Simulation summary

1. α-cristobalite SiO2(101) with 4.9 single silanols per nm², reaction In-O-H* + ZnEt2 → In-O-ZnEt* + C2H6 (next cycle's ligand exchange; following O-H* + InMe3 → O-InMe2* + CH4 and then O-InMe2* + H2O → O-InMe(OH)* + CH4 and then O-InMe(OH)* + H2O → O-In(OH)2* + CH4; the grafted In is bonded to one O and one OH of the surface), 1.63 nm² cell: r2SCAN+rVV10 (remark: the starting surface has a lower form; charges from the smooth valence density) q_Bader(reacting O) at the TS -1.28 e, q_Bader(reacting H) at the TS 0.54 e, q_Bader(reacting Zn) at the TS 0.93 e, q_Bader(reacting C) at the TS -0.36 e